DFT results

PBEsol predicts that La2Pd6Al (R-3m) has an electronic density of states near the Fermi level (within about 0.2 eV) of 0.338 states/eV per atom.